At the r²SCAN level, the (1 0 1) surface of tantalum germanide Ta$_2$Ge (I4/mcm) (film 6.0 angstroms in thickness) shows a near-Fermi-level density of states (DOS, window half-width ≈ 0.2 eV) of 0.842 states/eV per atom. According to PBEsol, the (110) surface of ScZrRu2 (Fm-3m) (4.5 Å film) has a near-Fermi-level density of states (DOS, window half-width ≈ 0.2 eV) of 1.143 states/eV per atom. According to PBEsol, the (010) surface of PtPdTeSe3 (Pc) (6.0 Å film) has a near-Fermi-level density of states (DOS, window half-width ≈ 0.2 eV) of 0.415 states/eV per atom. At the HSEsol level, an intermetallic MgZrZn$_2$(1 1 0) slab (Fm$\bar{3}$m) (film 16.1 angstroms in thickness) shows a near-Fermi-level density of states (DOS, window half-width ≈ 0.2 eV) of 0.322 states/eV per atom. According to r²SCAN+SOC, intermetallic Pd$_3$In (P6$_3$/mmc) has a near-Fermi-level density of states (DOS, window half-width ≈ 0.2 eV) of 0.653 states/eV per atom. According to PBEsol, intermetallic PdAu$_3$In$_3$Sn$_3$ (P3m1) has a near-Fermi-level density of states (DOS, window half-width ≈ 0.2 eV) of 0.349 states/eV per atom, a shear modulus (VRH average) of 23.38 GPa, a VRH-averaged elastic modulus E of 64.22 GPa, a c$_{11}$ of 109.5 GPa, a c$_{12}$ of 78.19 GPa and a c$_{13}$ of 59.17 GPa. According to vdW-DF3-opt1, a (111) slab of potassium technetium chloride K$_2$TcCl$_6$ (thickness ≈ 11 Å, Cs substituted for the outermost K) has a near-Fermi-level density of states (DOS, window half-width ≈ 0.2 eV) of 1.279 states/eV per atom. According to HSE06, an intermetallic MnIr$_2$Ni$_6$(0 1 0) slab (P$\bar{1}$) (film 8.5 angstroms in thickness) (remark: not the ground state) has a near-Fermi-level density of states (DOS, window half-width ≈ 0.2 eV) of 0.313 states/eV per atom, a spin polarization around the Fermi energy of -29.97 % and a max. atomic spin moment m$_s$ of 3.995 μ_B. At the r²SCAN level, an intermetallic TiRu$_3$Al$_2$(0 1 0) slab (Cmmm) (film 6.3 angstroms in thickness) shows a near-Fermi-level density of states (DOS, window half-width ≈ 0.2 eV) of 0.779 states/eV per atom. At the PBEsol level, the (11$\bar{2}$0) surface of vanadium molybdenum chromium nitride VMo$_2$CrN$_4$ (P$\bar{6}$m2) (film 6.9 angstroms in thickness) shows a near-Fermi-level density of states (DOS, window half-width ≈ 0.2 eV) of 0.688 states/eV per atom. According to r²SCAN, an intermetallic CoPt$_2$(1 1 0) slab (I4/mmm) (film 7.6 angstroms in thickness) has a near-Fermi-level density of states (DOS, window half-width ≈ 0.2 eV) of 0.921 states/eV per atom, a spin polarization around the Fermi energy of -44.00 % and a max. atomic spin moment m$_s$ of 2.299 μ_B. According to HSE06, the (100) surface of W5Mo7 (C2/m) (13.3 Å film) (remark: doubtful) has a near-Fermi-level density of states (DOS, window half-width ≈ 0.2 eV) of 0.468 states/eV per atom. At the r²SCAN level, an intermetallic MnNi$_5$(10$\bar{1}$0) slab (P$\bar{6}$2m) (film 7.4 angstroms in thickness) shows a near-Fermi-level density of states (DOS, window half-width ≈ 0.2 eV) of 0.804 states/eV per atom, a spin polarization around the Fermi energy of -51.10 % and a max. atomic spin moment m$_s$ of 3.643 μ_B. According to HSE06, an intermetallic Zr$_5$FePt$_2$(1 0 0) slab (Pbam) (film 7.2 angstroms in thickness) has a near-Fermi-level density of states (DOS, window half-width ≈ 0.2 eV) of 0.430 states/eV per atom. According to r²SCAN+rVV10, an intermetallic CaRh$_2$Al$_2$(1 0 0) slab (P4/nmm) (film 8.5 angstroms in thickness) (remark: doubtful) has a near-Fermi-level density of states (DOS, window half-width ≈ 0.2 eV) of 0.431 states/eV per atom. According to r²SCAN+SOC, an intermetallic MgY$_2$Rh$_3$(10$\bar{1}$0) slab (P$\bar{3}$m1) (film 8.1 angstroms in thickness) has a near-Fermi-level density of states (DOS, window half-width ≈ 0.2 eV) of 0.431 states/eV per atom. At the MS-B86bl level, intermetallic VRuCoGa (F$\bar{4}$3m) shows a near-Fermi-level density of states (DOS, window half-width ≈ 0.2 eV) of 0.555 states/eV per atom, an average electron speed at the Fermi level of 2.391 10⁵ m/s, a spin polarization around the Fermi energy of 96.85 % and a max. atomic spin moment m$_s$ of 1.065 μ_B. At the BEEF-vdW level, an intermetallic CoPt$_5$(1 0 0) slab (Cmmm) (film 7.7 angstroms in thickness) shows a near-Fermi-level density of states (DOS, window half-width ≈ 0.2 eV) of 1.319 states/eV per atom, a spin polarization around the Fermi energy of -24.15 % and a max. atomic spin moment m$_s$ of 2.139 μ_B. According to r²SCAN, an intermetallic CaMg$_5$La$_4$(1 0 1) slab (P4/mmm) (film 15.4 angstroms in thickness) has a near-Fermi-level density of states (DOS, window half-width ≈ 0.2 eV) of 1.004 states/eV per atom. At the r²SCAN level, the (001) surface of Cu2Al (I41/amd) (5.6 Å film) shows a near-Fermi-level density of states (DOS, window half-width ≈ 0.2 eV) of 0.398 states/eV per atom. At the PBEsol level, the (1 1 0) surface of silver copper gallium sulfide AgCu$_2$GaS$_4$ (Pmn2$_1$) (film 9.7 angstroms in thickness) shows a near-Fermi-level density of states (DOS, window half-width ≈ 0.2 eV) of 0.660 states/eV per atom. According to PBEsol, an intermetallic VCr(1 1 0) slab (Imma) (film 4.7 angstroms in thickness) has a near-Fermi-level density of states (DOS, window half-width ≈ 0.2 eV) of 1.260 states/eV per atom. According to MVS, intermetallic VMo$_2$ (I4/mmm) has a near-Fermi-level density of states (DOS, window half-width ≈ 0.2 eV) of 0.475 states/eV per atom and an average electron speed at the Fermi level of 7.092 10⁵ m/s. At the N12 level, a (001) slab of intermetallic Pt$_2$SnBi (thickness ≈ 15 Å, indexed as {10-10} in the underlying hexagonal cell) (remark: doubtful) shows a near-Fermi-level density of states (DOS, window half-width ≈ 0.2 eV) of 0.460 states/eV per atom. According to r²SCAN+SOC, the (1 0 0) surface of lanthanum copper rhodium germanide LaCuRhGe$_2$ (I$\bar{4}$m2) (film 8.4 angstroms in thickness) has a near-Fermi-level density of states (DOS, window half-width ≈ 0.2 eV) of 0.565 states/eV per atom. According to WC, an intermetallic Au$_4$Cu$_3$(1 0 0) slab (I4/mmm) (film 7.3 angstroms in thickness) has a near-Fermi-level density of states (DOS, window half-width ≈ 0.2 eV) of 0.292 states/eV per atom. According to r²SCAN, an intermetallic Rh$_4$PdGa$_5$(1 1 0) slab (P4/mmm) (film 8.4 angstroms in thickness) has a near-Fermi-level density of states (DOS, window half-width ≈ 0.2 eV) of 0.500 states/eV per atom. According to PBEsol, the (11$\bar{2}$0) surface of hafnium gallium nitride Hf$_2$GaN (R$\bar{3}$m) (film 6.4 angstroms in thickness) has a near-Fermi-level density of states (DOS, window half-width ≈ 0.2 eV) of 0.560 states/eV per atom. According to r²SCAN+D3(BJ)+SOC, the (001) surface of LaPdIn2 (Cmcm) (11.2 Å film) has a near-Fermi-level density of states (DOS, window half-width ≈ 0.2 eV) of 0.599 states/eV per atom. According to r²SCAN+D3(BJ)-ATM, an intermetallic LaScTiIr$_2$(1 0 0) slab (I$\bar{4}$m2) (film 8.5 angstroms in thickness) has a near-Fermi-level density of states (DOS, window half-width ≈ 0.2 eV) of 0.924 states/eV per atom. At the r²SCAN+D3(BJ)-ATM+SOC level, the (111) surface of Y6In2C (Fm-3m) (5.6 Å film) shows a near-Fermi-level density of states (DOS, window half-width ≈ 0.2 eV) of 1.262 states/eV per atom. According to LDA (VWN), the (110) surface of Ti3Ge (Cmcm) (10.0 Å film) has a near-Fermi-level density of states (DOS, window half-width ≈ 0.2 eV) of 1.087 states/eV per atom.